At the HSE06 level, Zn2PBr (space group No. 122) shows a calculated widest gap near the Fermi level of 2.844 eV and a calculated gap between filled and empty levels of 2.844 eV.
According to HSE06+D3, a sheet of InGaSeTe (space group P63mc) (1 layer) has a mean distance to the nearest neighbour of 2.639 Å, a height between the outermost atoms of 5.137 Å and a lattice constant a of 4.049 Å.
According to LDA, the (1 1 0) facet of CaY2Se4 (space group No. 74) (t_film = 14.5 Å) (remark: doubtful: it includes the strain energy of another functional's geometry) has a surface energy of 0.6 J/m².
According to r²SCAN, a copper substitutional on gold (CuAu) (11-fold site) in CoAu2In2 (space group No. 156) (1 out of 12) has a density of states within about 0.4 eV of the Fermi level of 0.517 states/eV per atom, a spin polarisation near the Fermi level of -39.75 %, a net spin moment of the cell of 9.428 μB and a largest spin moment on one atom of 1.754 μB.
At the r²SCAN level, MgRuRhSi (space group No. 216) shows a formation energy of -0.6 eV per atom.
At the vdW-DF3-opt2 level, the (11-20) facet of Ba3SnN (space group No. 194) (t_film = 7.6 Å) shows a work function of 2.6 eV.
At the HSE06 level, the (11-20) facet of ZnInAsSe (space group No. 160) (t_film = 16.7 Å) shows an electron affinity of 4.0 eV.
According to HISS, Au3In4Sb2 (space group No. 71) has a calculated band gap of 0.0 eV.
At the r²SCAN+SOC level, the (1 1 0) facet of YSc4 (space group No. 139) (t_film = 4.7 Å) shows a work function of 2.7 eV.
According to HSE06, a thin film exposing the (11-20) face of SrAu2AgAl2 (thickness ≈ 9 Å, Cd substituted for the outermost Ag) (remark: doubtful) has a work function of 3.9 eV.
At the r²SCAN level, a magnesium substitutional on lead (MgPb) in Zr5Pb3 (space group No. 193) (1 out of 12) shows a substitution energy of 1.3 eV.
At the SevenNet-l3i5 (machine-learned potential) level, Mo2CoRh3Cu2 (space group No. 21) shows a shear modulus (Hill average) of 47.60 GPa, a Young's modulus (Hill average) of 132.4 GPa, a highest zone-centre vibration of the computed cell of 224.7 cm⁻¹, an energy of mixing from MoRh2Cu and MoCo2Cu in the I4/mmm structure of 24.96 meV/atom, a Poisson's ratio (Hill average) of 0.391 and a longitudinal speed of sound in a polycrystal of 5.019 km/s.
According to r²SCAN+SOC, a neutral Ti-on-Hf antisite (site 2 of 2) in Hf3TiN4 (space group P4/mmm) (32-atom cell) has a density of states within about 0.4 eV of the Fermi level of 0.380 states/eV per atom.
According to HSE06, MgSc2O (space group No. 160) has a calculated band gap of 0.0 eV.
At the HSEsol level, Ru substituting for Ta in rock-salt TaC (space group Fm-3m) (1 in 16) shows a density of states within about 0.4 eV of the Fermi level of 0.257 states/eV per atom.
At the r²SCAN+rVV10 level, a neutral lithium interstitial defect (Li_i) in CsGeO6I (space group No. 149) (27-atom supercell, elemental reference states) (remark: doubtful: it includes the strain energy of another functional's geometry) shows a formation energy of -2.1 eV.